DFT results

Compound; Case; Functional; Remark; Reaction threshold energy from thermochemistry at 0 K [eV]
gas-phase dissociative electron attachment e⁻ + ZnH(NEt2) → Zn(NEt2) + H⁻; -; PBE0-D3(BJ)//ωB97X-D3(BJ); not checked against measurements; 2.80
gas-phase ion-pair formation e⁻ + PH2(NEtMe) → PH2⁻ + NEtMe⁺ (rearranged) + e⁻; -; PBE0-D3(BJ)//ωB97X-D3(BJ); not checked against measurements; 6.77
electron-induced loss of a singly charged fluorine cation from gas-phase RhF2(OH) leaving neutral RhF(OH) and 2 free electrons; -; r2SCAN-D4//ωB97X-D3(BJ); not checked against measurements; 21.06
gas-phase dissociative electron attachment e⁻ + MoCl(OEt) → Mo(OEt) + Cl⁻; -; CCSD(T)//ωB97X-D3(BJ); not checked against measurements; 0.82
O-loss channel forming SbF⁻ in DEA to gaseous SbOF; -; ωB97M-V//ωB97X-D3(BJ); not checked against measurements; 3.27
the gas-phase ion-pair formation e⁻ + MoCl4(OMe) → MoCl3(OMe)⁺ + Cl⁻ + e⁻; -; B2GP-PLYP-D3(BJ)//ωB97X-D3(BJ); not checked against measurements; 6.86
e + LiBr → Li+ + Br- + e (ion-pair production, gas phase); -; B2GP-PLYP-D3(BJ)//ωB97X-D3(BJ); not checked against measurements; 6.35
gas-phase dissociative electron attachment e⁻ + C3F8 → i-C3F7⁻ + F; parent molecule: octafluoropropane; B2GP-PLYP-D3(BJ)//ωB97X-D3(BJ); not checked against measurements; 2.39
the gas-phase dissociative ionization e⁻ + MoCl2(CO) → MoCl2⁺ + CO + 2 e⁻; -; B2GP-PLYP-D3(BJ)//ωB97X-D3(BJ); "not checked against measurements; a ground state's spin is unsure"; 9.64
the gas-phase dissociative ionization e⁻ + CoHCl → CoCl + H⁺ + 2 e⁻; -; ωB97M-V//ωB97X-D3(BJ); "not checked against measurements; unsure, as CCSD(T) disagrees"; 16.05
gas-phase ion-pair formation e⁻ + GaCl2(StBu) → GaCl2⁻ + StBu⁺ (rearranged) + e⁻; -; ωB97M-V//ωB97X-D3(BJ); not checked against measurements; 6.52
gas-phase dissociative electron attachment e⁻ + MgH(OiPr) → MgH⁻ + OiPr; -; ωB97M-V//ωB97X-D3(BJ); not checked against measurements; 3.40
formation of neutral F and a weakly bound [GeF3(thf)]⁻ fragment cluster by DEA to GeF4(thf) in the gas phase; thf: tetrahydrofuran; B2GP-PLYP-D3(BJ)//ωB97X-D3(BJ); not checked against measurements; 1.76
gas-phase dissociative electron attachment e⁻ + NiF(dmamp) → NiF + dmamp⁻; dmamp: 1-dimethylamino-2-methyl-2-propoxo; r2SCAN-D4//ωB97X-D3(BJ); "not checked against measurements; an electronic state is unsure"; 2.99
I⁻ formation from gaseous SiI4 by electron-induced ion-pair dissociation, leaving SiI3⁺; -; r2SCAN-D4//ωB97X-D3(BJ); not checked against measurements; 6.96
gas-phase dissociative electron attachment e⁻ + TeCl(NEtMe) → Te(NEtMe)⁻ + Cl; -; r2SCAN-D4//ωB97X-D3(BJ); not checked against measurements; 1.17